Computed values

[N12] SnInCu in P4/nmm, tetragonal, (100) facet, 9.0 Å film: work function Φ = 3.9 eV
[DFT (PBEsol)] CuAu-ordered copper indium sulfide in P-4m2, tetragonal, Co on the In site, 1 in 8 (remark: doubtful: the moment doesn't fit the electron count, so bands are partly filled on this k-mesh): total spin moment m_s of the cell = 2.889 μB, maximum local spin moment = 1.945 μB
[MS-B86bl] MgScCo4B4 in P4/mmm: DOS within ~0.4 eV of E_F = 0.393 states/eV per atom
[r²SCAN+rVV10] KN2O2SF5 in P21/m, P substituting for S, 1 in 4 (remark: doubtful: it includes the strain energy of another functional's geometry): substitution energy = -4.7 eV
[DFT (PBEsol)] Ti4CuGaN2 in P-6m2, (11-20) surface, 5.9 Å film: work function Φ = 3.3 eV
[DFT (PBEsol)] U4Ir4TlIn in P4/m: net magnetization = 0.2 μB/atom
[DFT (PBEsol)] Sc2Y3 in R-3m, rhombohedral, neutral Y antisite on the Sc site, 35-atom cell: DOS within ~0.4 eV of E_F = 1.574 states/eV per atom
[PBEsol+DMFT] FeCoZn, (110) film, about 10 Å thick: maximum dynamically screened moment of a d shell in the paramagnetic state = 2.325 μB, largest instantaneous d-shell moment m_inst = 2.595 μB
[PET-OMat-S (machine-learned potential)] W4Mo4Cr in Fmmm, (010) surface, 9.3 Å film: specific surface energy = 3.2 J/m2
[HSE06 hybrid DFT] Ni3Co3W2 in R32, rhombohedral: theoretical energy gap = 0.0 eV
[r2SCAN meta-GGA] Ba2AlTaO6 in R-3m, Zn substituting for Al (site 1 of 2), 1 in 4: total spin moment m_s of the cell = 1 μB, maximum local spin moment = 0.104 μB
[HSE06 hybrid DFT] Mg2PtAg3O6, (010) film, about 14 Å thick ({11-20} on the underlying hexagonal axes), with Ca for the outermost Mg: DOS within ~0.2 eV of E_F = 0.351 states/eV per atom
[DFT (PBEsol)] Ta4NbIr5 in P4/mmm: ΔH_f = -0.6 eV atom⁻¹
[HSE06 hybrid DFT] Ru2BaGe2 in Fddd, orthorhombic, (100) facet, 11.0 Å film: work function Φ = 3.8 eV
[BEEF-vdW] RhRuTaGe in I-4m2, tetragonal: theoretical energy gap = 0.0 eV
[DFT (PBEsol)] AgRuO4 in P-1, triclinic, (010) facet, 9.6 Å film: theoretical energy gap = 0.0 eV
[r2SCAN meta-GGA] Ti3MoRu2 in P4/mmm, Ag substituting for Ru, 1 in 8: DOS within ~0.4 eV of E_F = 0.659 states/eV per atom
[PET-OMAD-S (machine-learned potential)] GaIn2Ba in Amm2, orthorhombic, (010) facet, 7.6 Å film: specific surface energy = 0.4 J/m2
[r2SCAN meta-GGA] Cr2Y2CSi2 in C2/m, monoclinic, (100) facet, 8.5 Å film (remark: doubtful): maximum local spin moment = 3.100 μB
[r2SCAN meta-GGA] Al4CuMo in P4/mmm, tetragonal, (101) facet, 10.1 Å film: work function Φ = 4.4 eV
[HSE06 hybrid DFT] Mo3TaC2N2 in P-6m2, hexagonal, (11-20) facet, 5.8 Å film (remark: doubtful: it includes the strain energy of another functional's geometry): specific surface energy = 3.1 J/m2
[PET-MAD-S 1.6 (machine-learned potential)] WNbTa2S8 in P-6m2, hexagonal, neutral S vacancy (site 3 of 4), 36-atom cell, from the pure elements (remark: doubtful: it includes the strain energy of another functional's geometry): E_form = 3.5 eV
[HSE06 hybrid DFT] CaSrBa2Te4 in P2/m, monoclinic, As on the Te site (next to 3 Ba, 2 Ca and 1 Sr), 12.5% As: lattice parameter a = 8.347 Å, lattice parameter b = 4.801 Å, c = 8.181 Å, mean dopant-site bond length (CN = 6) = 3.341 Å, change in cell volume per atom = -1.423 %
[HSE06 hybrid DFT] CoHf2Ge2 in P4/mbm, tetragonal, (100) facet, 12.4 Å film: work function Φ = 3.8 eV